DFT results

HSE06 predicts that a Si$_{La}$-V$_{La}$ pair in hexagonal lanthana (charge -1, spin 1/2, about C1 symmetry, nucleus: La with 7 O at 2.37 to 3.04 Å, 3.04 Å from the atom with the most spin) (remark: this charge is never the stable one; the isotropic part lacks core polarization) has an isotropic hyperfine constant a$_{iso}$ of ¹³⁹La of -0.61 MHz and a lanthanum-139 axial hyperfine parameter b (with A∥ = a + 2b) of 1.64 MHz.